Simulation summary

When orthorhombic CrCaBa2N4 [No. 59] is calculated with hybrid DFT (HSE06), the calculated minimum direct energy gap is 1.93 eV and the calculated E_gap with SO coupling is 1.80 eV.